Task: estimate the DFT-r2SCAN result for diffusion of B along a Σ9 (114)[1-10] symmetrical tilt grain boundary in body-centred cubic W (remark: this method missed its lab check).
Answer: E_seg relative to the most stable bulk W site (negative = bound) -4.22 eV

Q: What does DFT-r2SCAN give for interfacial diffusion of O at the W(110)/TiN(111) coincidence interface with N-terminated TiN (14:13 coincidence cell, rotation angle 0.8°, TiN strained by 0.8% and -2.2%) (remark: this method missed its lab check; an idealized interface)?
A: The E_seg relative to the most stable bulk W site (negative = bound) is -2.77 eV.